The (001) surface of Ba2P (Fd-3m) (16.4 Å thick) was studied in DFT (PBEsol), where its surface energy equals 0.3 J/m2. The (110) surface of Al2Co3Ti5 (P4/mmm) (4.0 Å thick) was studied in BEEF-vdW (remark: doubtful: it includes the strain energy of another functional's geometry), where its surface energy equals 1.8 J/m2. The (110) surface of CoRhTi4 (P4/mmm) (8.5 Å thick) was studied in r2SCAN meta-GGA, where its surface energy equals 2.2 J/m2. Within PET-OMat-S (machine-learned potential), the (10-10) surface of In3NiPt2La3 (P-62m) (19.7 Å thick) is found to have a surface energy of 0.9 J/m2. Within vdW-DF2, the (100) surface of Ni2YLa2B2N3 (I4/mmm) (7.3 Å thick) (remark: doubtful: it includes the strain energy of another functional's geometry) is found to have a surface energy of 1.3 J/m2. Within HISS+SOC, the (11-20) surface of Sr3NBi (P63/mmc) (10.9 Å thick) (remark: doubtful: it includes the strain energy of another functional's geometry) is found to have a surface energy of 0.7 J/m2. The (101) surface of V5S4 (I4/m) (11.8 Å thick) was studied in DFT (PBEsol), where its surface energy equals 1.8 J/m2. Within vdW-DF-cx, the (100) surface of GaCsH4 (Pnma) (4.9 Å thick) (remark: doubtful: it includes the strain energy of another functional's geometry) is found to have a surface energy of 0.2 J/m2.